Calculations on KAgPuBr6 [P-31c] with r2SCAN+U yield an E<sub>form</sub> of -1.4 eV/atom.
With r2SCAN, we obtain for ZnInCrS<sub>4</sub> [Imma] a b-axis electron effective mass of 0.66 m_0, an electron effective mass along a of 0.76 m_0 and a conduction-band effective mass along c of 2.3 m_0.
With r2SCAN+rVV10, we obtain for Rb2MgCdCl6 [R-3m] a minimum Mg–Cl interatomic distance of 2.47 Å, a minimum Cd–Cl interatomic distance of 2.57 Å and a minimum Rb–Cl interatomic distance of 3.57 Å.
With r2SCAN, we obtain for thortveitite-type Sc<sub>2</sub>Ge<sub>2</sub>O<sub>7</sub> an elastic stiffness constant C<sub>11</sub> of 247 GPa, an elastic stiffness constant C<sub>12</sub> of 118 GPa, an elastic stiffness constant C<sub>13</sub> of 121 GPa, an elastic stiffness constant C<sub>22</sub> of 201 GPa, an elastic stiffness constant C<sub>23</sub> of 124 GPa and an elastic stiffness constant C<sub>33</sub> of 242 GPa.
With r2SCAN shifted to the HSE06 gap, we obtain for RaTiF<sub>6</sub> [R-3m] a n<sub>∞</sub> of 1.59, an electronic part of the relative permittivity (ε<sub>el</sub>) of 2.53, a 589 nm refractive index of 1.61, a Δn(λ → ∞) of 0.027, a birefringence at a wavelength of 589 nm of 0.027 and a ν<sub>d</sub> of 58.
Calculations on antimony-121 Mössbauer spectra of Pd<sub>7</sub>AuSb<sub>2</sub> [I4/mmm] with r2SCAN yield a Sb IS vs. InSb of 1.42 mm/s, a quadrupolar coupling constant at the Sb nucleus of 3.59 mm/s, an electric field gradient V<sub>zz</sub> at Sb of -8.18 ×10²¹ V/m² and an asymmetry parameter η of the Sb EFG tensor of 0.00.
Calculations on MgRuSn [Fdd2] with r2SCAN yield a R at λ = 450 nm of 50 %, a R at λ = 550 nm of 48 %, a R at λ = 633 nm of 49 % and a R at λ = 650 nm of 49 %.
Calculations on CaVAs<sub>2</sub>O<sub>7</sub> [P2<sub>1</sub>/c] with r2SCAN+U yield a m*<sub>h</sub>,b of 7.3 m_0 and a hole effective mass along a of 10 m_0.
With r2SCAN+rVV10, we obtain for PdGa2I6Br2 [C2/m] an electric field gradient V<sub>zz</sub> at Ga of 6.29 ×10²¹ V/m², an asymmetry parameter η of the Ga EFG tensor of 0.81, an absolute value of the nuclear quadrupole coupling constant of gallium of 26.0 MHz, a highest zero-field quadrupole resonance frequency of the Ga nuclei of 14.3 MHz, an electric field gradient V<sub>zz</sub> at Br of 43.9 ×10²¹ V/m² and an asymmetry parameter η of the Br EFG tensor of 0.02.
Calculations on InGaTiF6 [C2] with r2SCAN+U yield an effective hole mass along a direction tilted 20° from the normal to the b–c plane of 1.1 m_0, a m*<sub>h</sub>,b of 1.9 m_0 and a hole effective mass at 20° from the c axis of 2.7 m_0.
Calculations on K<sub>4</sub>NdAc<sub>3</sub>S<sub>8</sub> [R-3m] with r2SCAN+rVV10 shifted to the HSE06 gap (remark: 4f levels left out) yield a photon energy at which the direct absorption coefficient reaches 1 μm⁻¹ of 3.71 eV, a computed onset energy in excess of the band gap E<sub>g</sub> of 0.18 eV, a photon energy at which the direct absorption coefficient reaches 10 μm⁻¹ of 3.92 eV, an α<sub>dir</sub>(589 nm) of 0.00 per μm and an ideal solar cell efficiency η (thickness L = 0.5 μm, direct absorption) of 0.5 %.
Calculations on Hf<sub>6</sub>ZnIn [P4/mmm] with r2SCAN yield a computed E<sub>g</sub>^SOC of 0.00 eV.